First-principles data

According to DFT-PBEsol, the (100) VNbSe4 surface (Cmmm) (13.0 Å thick) has a mean nearest-neighbour distance of 2.449 angstrom, a slab thickness d between the centres of the outermost atoms of 12.23 angstrom and a minimum nearest-neighbour distance of 2.381 angstrom.

At the DFT (LDA) level, the (11-20) ordered HgS0.5Te0.5 surface (R3m) (4.3 Å thick) shows a mean nearest-neighbour distance of 2.519 angstrom, a slab thickness d between the centres of the outermost atoms of 2.991 angstrom and a minimum nearest-neighbour distance of 2.442 angstrom.

According to PET-OMat-S (machine-learned potential), Mn3Ir (P63/mmc) has an atomic volume of 11.6 Å³/atom.

At the DFT-PBE level, the (110) surface of TiNbCN (P4/mmm) (8.8 Å film) shows a mean nearest-neighbour distance of 2.091 angstrom, a slab thickness d between the centres of the outermost atoms of 6.795 angstrom and a minimum nearest-neighbour distance of 1.994 angstrom.

According to DFT-PBEsol, the (010) HfWO4 surface (Cmmm) (13.9 Å thick) has a WF of 3.62 eV.

At the DFT-PBEsol level, CuAu-I Al0.5Ga0.5As shows an atomic volume of 22.8 Å³/atom.

According to rVV10, Sn substituting for Ga (site 1 of 2) in GeGa2Sb2Te7 (P3m1) (1 in 8) has an average DOS within approximately ±0.4 eV of the Fermi level of 0.447 states/eV per atom.

According to vdW-DF-C09, a neutral F interstitial in PtSeTe (P3m1) (27-atom cell, from the pure elements) (remark: doubtful: it includes the strain energy of another functional's geometry) has an energy of formation of -0.67 eV.